When Na at an interstitial site in zinc-blende carborundum (in the most stable geometry along its diffusion pathway) is calculated with HSE (remark: not checked against measurements), the relaxation volume (charge +1, Fermi level at the valence band top) is 14.1 Å³ and the relaxation volume (charge +1, Fermi level at the conduction band bottom) is 13.7 Å³.

We ran r²SCAN on a vacancy of Hf in HfO2 (Pca21) (in its lowest form at each charge) (remark: a doubtful state; not checked against measurements) and found that its relaxation volume (charge -4, Fermi level at the valence band top) is 10.8 Å³, its relaxation volume (charge -4, Fermi level at the conduction band bottom) is 3.7 Å³, its slope of the formation energy with tensile biaxial strain in the (001) plane (charge -4, Fermi level at the valence band top) is -151 meV/% and its slope of the formation energy with tensile strain under uniaxial stress along [100] (charge -4, Fermi level at the valence band top) is 19 meV/%.

We ran DD-r2SCAN on the vacancy in diamond (carbon) (global-minimum configuration found for each charge state) and found that its relaxation volume (charge -1, Fermi level at the valence band top) is 0.7 Å³, its relaxation volume (charge -1, Fermi level at the conduction band bottom) is -0.2 Å³, its slope of the formation energy with tensile biaxial strain in the (001) plane (charge -1, Fermi level at the valence band top) is -35 meV/% and its slope of the formation energy with tensile strain under uniaxial stress along [110] (charge -1, Fermi level at the valence band top) is -17 meV/%.

When Ta on Co's site in fluorite-type CoSi2 (Fm-3m) is calculated with RPBE (remark: not checked against measurements), the relaxation volume is 13.5 Å³, the slope of the formation energy with tensile biaxial strain in the (001) plane (minimum over orientations) is -339 meV/%, the slope of the formation energy with tensile biaxial strain in the (001) plane (maximum over orientations) is 8 meV/%, the slope of the formation energy with tensile strain under uniaxial stress along [100] (minimum over orientations) is -104 meV/% and the slope of the formation energy with tensile strain under uniaxial stress along [100] (maximum over orientations) is 109 meV/%.

We ran DD-r2SCAN on the C-N pair (C_Si–Nᵢ) in diamond cubic elemental silicon (Fd3̄m) (global-minimum configuration found for each charge state) and found that its relaxation volume (charge -1, Fermi level at the valence band top) is -14.8 Å³, its relaxation volume (charge -1, Fermi level at the conduction band bottom) is -12.1 Å³, its slope of the formation energy with tensile biaxial strain in the (001) plane (charge -1, Fermi level at the valence band top, minimum over orientations) is 103 meV/%, its slope of the formation energy with tensile biaxial strain in the (001) plane (charge -1, Fermi level at the valence band top, maximum over orientations) is 123 meV/%, its slope of the formation energy with tensile strain under uniaxial stress along [110] (charge -1, Fermi level at the valence band top, minimum over orientations) is -17 meV/% and its slope of the formation energy with tensile strain under uniaxial stress along [110] (charge -1, Fermi level at the valence band top, maximum over orientations) is 121 meV/%.

When a substitutional Nb atom in cubic wolfram (Im3̄m) is calculated with RPBE (remark: the same calculation in PBEsol missed its lab check), the relaxation volume is 1.6 Å³, the slope of the formation energy with tensile biaxial strain in the (110) plane is -35 meV/% and the slope of the formation energy with tensile strain under uniaxial stress along [100] is -13 meV/%.

When the Al-vacancy pair (Al_Ni–V_Ni) in MnP-type nickel monosilicide (Pnma) (in the most stable geometry along its diffusion pathway) is calculated with r²SCAN (remark: a rival form or path lies close; not checked against measurements), the relaxation volume is 2.3 Å³.

When the H-H pair (Hᵢ–Hᵢ) in alpha-quartz germanium(IV) oxide (global-minimum configuration found for each charge state) is calculated with DD-r2SCAN (remark: not checked against measurements), the relaxation volume (charge 0) is 17.2 Å³, the slope of the formation energy with tensile biaxial strain in the (001) plane (charge 0) is -73 meV/%, the slope of the formation energy with tensile strain under uniaxial stress along [100] (charge 0, minimum over orientations) is -31 meV/% and the slope of the formation energy with tensile strain under uniaxial stress along [100] (charge 0, maximum over orientations) is -18 meV/%.